Computed values

- Co (cobalt) in P6/mmm, (0001) surface plane, 10.4 Å thick: r2SCAN DOS within ~0.2 eV of EF 0.618 states/eV per atom, electron spin polarization in an energy window around EF -53.24 %, largest atomic spin magnetic moment 2.124 μB
- PdTeSe (010) surface in P2_1/m, 11.7 Å thick: HSE12s DOS within ~0.2 eV of EF 0.345 states/eV per atom
- RuPtNi2Al4 (110) surface in P4mm, 6.4 Å thick: PBEsol DOS within ~0.2 eV of EF 0.458 states/eV per atom
- ScPdAu4 (010) surface in C2/m, 4.3 Å thick: r2SCAN+D3(BJ)-ATM DOS within ~0.2 eV of EF 0.620 states/eV per atom
- Pd8GaTe2 (010) surface in P-1, 12.0 Å thick: HSE06 DOS within ~0.2 eV of EF 0.356 states/eV per atom
- YbAu3 (100) surface in Pmmn, 9.9 Å thick: HSE06 (remark: doubtful) DOS within ~0.2 eV of EF 0.291 states/eV per atom
- Zn4Ga5Al2 (100) surface in C2/m, 10.4 Å thick: LDA DOS within ~0.2 eV of EF 0.334 states/eV per atom
- VB3 in C2/m, (001) surface, 5.5 Å film: r2SCAN DOS within ~0.2 eV of EF 0.167 states/eV per atom